DFT results

crystal & case & method & remark & result \\
\hline
O/H-Ge(110) (one H atop every surface Ge, 4.4 O per nm²) & reaction H2O(g) → O(surface) + H2(g), 1.36 nm² cell & HSE06//r2SCAN+rVV10 & r2SCAN+rVV10 missed its lab check on metals & mean energy change of the reaction on going from zero to this coverage -0.04 eV \\
initially clean Ag(111) after adsorption of 3.5 N atoms per nm² & reaction N(g) → N(surface), 0.86 nm² cell & rev-vdW-DF2//r2SCAN+rVV10 & r2SCAN+rVV10 missed its lab check; a rebuilt layer, which a real surface needn't reach & mean energy change of the reaction on going from zero to this coverage -2.43 eV \\
4H-SiC(0001) terminated by one H per top-layer Si atom, after adsorption of 12.2 H nm⁻² & reaction 1/2 H2(g) → H(surface), 0.98 nm² cell & RPBE//r2SCAN+rVV10 & r2SCAN+rVV10 missed its lab check on metals; a rebuilt layer, which a real surface needn't reach; on the hexagonally stacked one of this polytype's two terraces & mean energy change of the reaction on going from zero to this coverage 0.16 eV; average reaction energy from 8.1 per nm² to this coverage 0.18 eV \\